Computed values

Q: What does r²SCAN give for monoclinic Al₂In₄N₅As [Cm, no. 8]?
A: The In₆N₅As–Al₆N₅As mixing energy (P31m endmembers as reference) is 33.93 meV atom⁻¹.